Computed values

With DFT-r2SCAN, we obtain for migration of the Ti_Ga–V_Ga pair in β-Ga₂O₃ (C2/m) (path: the lowest for long-range travel along one line, charge -2) (remark: not checked against measurements) an activation energy for migration under hydrostatic strain, volume change -1.5% of 2.585 eV, an activation energy for migration under hydrostatic strain, volume change +1.5% of 2.442 eV, a migration energy at -2% biaxial strain in the (001) plane of 2.464 eV, a migration energy at +2% biaxial strain in the (001) plane of 2.514 eV, an activation energy for migration with uniaxial stress along [100] giving -1% strain of 2.432 eV and an activation energy for migration with uniaxial stress along [100] giving +1% strain of 2.587 eV.

With DFT-HSE06, we obtain for oxygen-vacancy–hydrogen complex near the interface of an amorphous Al₂O₃ film on amorphous InGaZnO₄ (1.2 angstroms inside the Al₂O₃ (amorphous) from interface 1) (remark: one site in one model; shallow levels aren't counted; the passivant doesn't stay bonded at the defect; includes a wider rearrangement of the stack) a charge state stable throughout the band gap of amorphous InGaZnO₄ of 3 e.

With HSE06-D3(BJ)//r²SCAN+rVV10, we obtain for the etch step (*Si)SiF3 → *SiF + SiF2(g) (SiF2 leaving; once the site has reacted with 2 F2) on Si(110):F (1 F per top Si) (lateral cell size: 1.25 nm²) (remark: its k-points omit Γ, so the gap may be too wide; may include the relief of strain in an etched pit) a calculated Eg (thin slab with surface states, after the step, any gaseous product desorbed) of 2.45 eV, a vacuum-referenced energy of the slab's highest occupied state after reaction and desorption of any volatile product of -7.43 eV and a lowest unoccupied energy level of the slab relative to vacuum after the reaction step and removal of any gaseous product of -4.97 eV.

Calculations on an isolated system of one neutral ruthenium atom and one neutral tungsten atom (lowest electronic state found, head-on collision, vs. center-of-mass energy) with scalar-relativistic ωB97M-V (remark: not checked against measurements; lacks spin-orbit coupling, which matters here) yield a turning-point distance for a collision energy of 1 eV of 1.673 angstrom, a turning-point distance for a collision energy of 3 eV of 1.627 angstrom, a turning-point distance for a collision energy of 10 eV of 1.516 angstrom, a turning-point distance for a collision energy of 30 eV of 1.362 angstrom and a turning-point distance for a collision energy of 100 eV of 1.151 angstrom.

With binary-encounter-Bethe (BEB) theory on Hartree-Fock orbitals with an ωB97M-V threshold, we obtain for gaseous IrHF2 (name: difluorohydridoiridium) (remark: not checked against measurements; Hartree-Fock's electronic state may differ from DFT's) a Maxwellian electron-impact ionization rate coefficient at Te = 2 eV of 6.3e-17 m³/s, a Maxwellian electron-impact ionization rate coefficient at Te = 3 eV of 6.6e-16 m³/s, a Maxwellian electron-impact ionization rate coefficient at Te = 5 eV of 5.5e-15 m³/s and a Maxwellian electron-impact ionization rate coefficient at Te = 10 eV of 3.6e-14 m³/s.

Calculations on the reaction TiCl4* + Si* → TiCl3* + SiCl* on Si-terminated C54-TiSi2(111) with harmonic transition-state theory on rev-vdW-DF2 (remark: this method missed its lab check on barriers; the surface itself rearranges) yield a 200 °C forward rate constant per site at unit coverages, log10(k/s⁻¹) of 6.7, a 300 °C forward rate constant per site at unit coverages, log10(k/s⁻¹) of 7.7 and a 400 °C forward rate constant per site at unit coverages, log10(k/s⁻¹) of 8.4.

Calculations on an O atom (bonded to 2 Ga and 1 Zn; 2.85 Å from the defect) at an O vacancy holding one H (charge -1; as H on metal; the missing O was bonded to 2 Ga and 1 Zn; nearest metals Ga at 2.0 Å, Ga at 2.2 Å, In at 2.6 Å, Zn at 2.6 Å and Ga at 3.3 Å) in amorphous InGaZnO4 of low density (5.24 g/cm³) with HSE06 on r²SCAN geometries (remark: such values missed their lab check; a learned potential made the glass; it may ionize in a larger cell; metals trap two of the electrons, and in HSE06 such forms are almost never as stable as charge +1) yield a NQCC C_Q for ¹⁷O of -4.99 MHz.

Calculations on the surface of amorphous Al₂O₃, initially clean, on which O atoms at an areal density of 7.2 nm⁻² have each been replaced with 2 F (in-plane supercell area: 1.11 nm2) with RPBE//r²SCAN+rVV10 (remark: a rebuilt layer, which a real surface needn't reach; one patch of a glass that a learned potential made; the slab may be too thin) yield a vacuum-level shift ΔE_vac from the unmodified surface, with the slab-interior potential as reference of 1.05 eV.

Calculations on Si on N's site next to interstitial H in beta-Si3N4 (P63/m) (charge -1, spin 1/2, on the N site with 3 Si at a mean 1.74 Å, about C1 symmetry, nucleus: N with 3 Si at 1.72 to 1.77 Å, 3.63 Å from the atom with the most spin) with r²SCAN on HSE06 geometries (remark: this charge is never the stable one; in a test radical the isotropic part was over 25% off the all-electron value) yield a ¹⁴N isotropic hyperfine coupling constant of 13.8 MHz and a ¹⁴N anisotropic hyperfine constant b (A∥ = a + 2b) of 1.38 MHz.

Calculations on the etch reaction Ru(s) + 4 CO(g) → Ru(CO)4(g) of crystalline Ru (P63/mmc) with r²SCAN+rVV10 yield an overall energy of reaction per atom etched of -2.05 eV.

With one-shot HSE06 on r²SCAN+rVV10 orbitals and geometries, we obtain for a substrate-free HfO₂ film with a thickness of 4 cation layers, cut parallel to the (010) plane of the polar Pca21 crystal (bulk polarization along c, pristine surfaces) (remark: not checked against measurements; it may have no barrier to the lower form; only metastable) a specific surface energy (mean of both faces) of 1.92 J/m² and an energy above the bulk monoclinic (P21/c) polymorph of 859.4 meV per cation.

With rev-vdW-DF2//r²SCAN+rVV10, we obtain for the reaction O-[C4H12NSi]* + AlMe2(OiPr) → O-AlMe(OiPr)* + [C4H12NSi]Me (AlMe2(OiPr) = isopropoxodimethylaluminium) at a full inhibitor layer of bis(dimethylamino)dimethylsilane (bound by SiMe2(NMe2)2 + H* → SiC4H12N* + C2H7N; 2.1 per nm²), less one molecule per cell, on a-SiO₂ with a surface OH coverage of 4.1 per nm² (1.45 nm² periodic slab model) (remark: not checked against measurements; one patch of a glass that a learned potential made; the reference layer relaxed to a lower form; the slab has a lower form) a ΔETS (vs. separated reactants) of 0.87 eV, a ΔE‡ (from the adsorbed state) of 2.27 eV, an energy change of reaction from isolated reactants to adsorbed products of -1.17 eV and a reaction energy to the fully separated products, referenced to the separated reactants of -0.68 eV.

With DFT-PBEsol, we obtain for BaAg2Sn2 (I4/mmm) (r2SCAN structure) a ⟨vF⟩ of 8.70 ×10⁵ m/s.

With HSE06 ΔSCF on r²SCAN+rVV10 geometries, we obtain for a Cl atom (in AlCl2; bonded to Al) of reacted AlCl3 (split into AlCl2 (on O and Zr) and Cl (on Zr)) on clean monoclinic ZrO₂(1̄11) surface (areal coverage of 0.75 per square nanometer) (remark: not checked against measurements; other products may be lower) an EB(Cl 2p3/2) − EB(Cl 2p3/2, Cl bonded to Al in AlCl₃ gas) of -2.62 eV.

Calculations on an O atom (of a hydroxyl; neighbours In at 2.20 Å (which has 5 O), In at 2.23 Å (6 O), In at 2.25 Å (6 O); H at 1.012 Å; 1.01 Å from the defect) at an O vacancy holding two H (charge +2; as one H on metal and a hydroxyl; the missing O was bonded to 4 In; nearest metals In at 2.1 Å, In at 2.2 Å, In at 2.3 Å, In at 2.6 Å and In at 3.6 Å) in amorphous indium gallium oxide with an atomic In:Ga ratio of 2:1 with DFT-r2SCAN (remark: not checked against measurements; a learned potential made the glass; without the cell's charged background, about 0.2 eV higher per unit of positive charge; with the core hole its sign may differ) yield an O 1s BE shift (initial state only) vs. mean O BE of the defect-free film of 0.93 eV and an O 1s binding energy shift without final-state effects, relative to the same atom in the absence of the defect of 1.74 eV.

Calculations on the (201) surface of PtSi (Pnma) (outer planes as cut: Pt/Si/Pt/Si at depths of 0.0/0.1/0.3/0.6 Å, axes: 5.7 × 3.6 × 6.0 Å) with r²SCAN+rVV10//rev-vdW-DF2 (remark: not checked against measurements) yield a vacuum work function of 5.23 eV. Experimentally, PtSi (Pnma) has a work function of 5.4 eV (300 K).